First-principles data

When the (100) facet of ScZrBi [P4/nmm] (10.6 Å film) is calculated with DFT (r2SCAN), the surface energy γ is 1.25 J/m2.

When the (100) facet of PtPb2 [I4/mcm] (13.9 Å film) is calculated with rev-vdW-DF2 (remark: doubtful: it includes the strain energy of another functional's geometry), the surface energy γ is 0.60 J/m2.

When the (11-20) surface of CaIrGaAl [R3m] (8.5 Å film) is calculated with DFT (r2SCAN), the surface energy γ is 1.34 J/m2.

When the (110) surface of MgZrPdZn [F-43m] (18.3 Å film) is calculated with DFT-PBEsol, the surface energy γ is 1.57 J/m2.

When the (001) surface of Cd4HgO5 [I4/m] (4.7 Å film) is calculated with DFT (r2SCAN), the surface energy γ is 0.73 J/m2.

We ran PET-OMAD-S (machine-learned potential) on the (010) surface of MgZn3S4 [Cm] (9.6 Å film) and found that its surface energy γ is 0.47 J/m2.

When the (010) facet of InGa3P2As2 [Cm] (6.0 Å film) is calculated with BLYP+D3 (remark: doubtful: it includes the strain energy of another functional's geometry), the surface energy γ is 0.85 J/m2.

When the (100) facet of ordered In2S1.5Se1.5 [C2] (14.7 Å film) is calculated with PET-MAD-S 1.6 (machine-learned potential), the surface energy γ is 0.38 J/m2.

We ran PET-OMat-S (machine-learned potential) on the (100) facet of MgPbSe2 [C2/m] (16.2 Å film) and found that its surface energy γ is 0.47 J/m2.

We ran DFT (r2SCAN) on the (010) facet of MnPt5 [Cmmm] (11.7 Å film) (remark: doubtful: it includes the strain energy of another functional's geometry) and found that its surface energy γ is 1.85 J/m2.

We ran MACE-MPA-0 (machine-learned potential) on the (100) facet of CaZn3Ga [I4mm] (4.2 Å film) and found that its surface energy γ is 0.79 J/m2.

We ran DFT (r2SCAN) on the (11-20) facet of BaMnWO6 [P312] (5.1 Å film) and found that its surface energy γ is 0.71 J/m2.

We ran DFT (r2SCAN) on the (100) facet of Cs2TlSb [Imm2] (6.9 Å film) and found that its surface energy γ is 0.29 J/m2.

When the (010) surface of Y3Cu4Zn2 [C2/m] (6.4 Å film) is calculated with hybrid DFT (HSE06) (remark: doubtful: it includes the strain energy of another functional's geometry), the surface energy γ is 1.24 J/m2.

We ran DFT-PBEsol on the (001) surface of ScNiP [Pnma] (7.0 Å film) and found that its surface energy γ is 2.15 J/m2.

When the (110) surface of MnAl [Pm-3m] (10.3 Å film) is calculated with DFT-PBEsol, the surface energy γ is 2.03 J/m2.

We ran SCAN+rVV10 on the (110) facet of Nb5S2 [I4/mmm] (7.1 Å film) (remark: doubtful: it includes the strain energy of another functional's geometry) and found that its surface energy γ is 1.81 J/m2.

When the (101) facet of Ti4Fe5Ga [P4/mmm] (8.6 Å film) is calculated with DFT (r2SCAN) (remark: doubtful), the surface energy γ is 2.34 J/m2.

We ran SevenNet-0 (machine-learned potential) on the (100) facet of Cu2GeSe3 (copper germanium selenide) [Cmc21] (17.5 Å film) and found that its surface energy γ is 0.19 J/m2.

When the (100) surface of BaMn2Ge2 [I4/mmm] (8.1 Å film) is calculated with DFT (r2SCAN) (remark: doubtful: it includes the strain energy of another functional's geometry), the surface energy γ is 1.05 J/m2.

We ran MACE-MPA-0+D3(BJ) (machine-learned potential) on the (010) facet of GeO2 (germanium(IV) oxide) [Cc] (4.5 Å film) and found that its surface energy γ is 0.49 J/m2.

When the (10-10) facet of Mg2RhSi [P63/mmc] (7.2 Å film) is calculated with HISS (remark: doubtful: it includes the strain energy of another functional's geometry), the surface energy γ is 1.73 J/m2.

We ran SOGGA on the (100) facet of La6ZnIn [I4/mmm] (13.2 Å film) (remark: doubtful: it includes the strain energy of another functional's geometry) and found that its surface energy γ is 0.83 J/m2.

We ran PET-OMAD-S (machine-learned potential) on the (010) facet of Au2Ag3 [Fdd2] (10.5 Å film) (remark: doubtful: the cells may differ in a second way, such as a distortion that only some of them made, so their differences needn't come from the stated change) and found that its surface energy γ is 1.03 J/m2.

When the (11-20) facet of PtNiAgAl3 [P3m1] (8.6 Å film) is calculated with DFT-PBEsol, the surface energy γ is 1.44 J/m2.

We ran DFT (r2SCAN) on the (010) facet of Ga5AlP4As2 [Cm] (11.7 Å film) and found that its surface energy γ is 0.79 J/m2.

We ran MEAM (force field) on the (10-11) facet of Ir (iridium) [R-3m] (11.7 Å film) and found that its surface energy γ is 2.89 J/m2.

We ran DFT-PBEsol on the (010) facet of P4N6O [Pnnm] (3.4 Å film) and found that its surface energy γ is 1.34 J/m2.

We ran DFT-PBEsol on the (001) facet of ZrIr2Si [Cmcm] (13.8 Å film) and found that its surface energy γ is 3.14 J/m2.

When the (110) facet of ZrNb2Mo [P4/mmm] (6.8 Å film) is calculated with DFT-PBEsol, the surface energy γ is 2.25 J/m2.

When the (100) surface of WAlO4 [Cmmm] (15.9 Å film) is calculated with hybrid DFT (HSE06) (remark: doubtful: it includes the strain energy of another functional's geometry), the surface energy γ is 2.33 J/m2.

We ran DFT (r2SCAN) on the (10-10) facet of V5Cr [P63/mmc] (8.5 Å film) and found that its surface energy γ is 2.76 J/m2.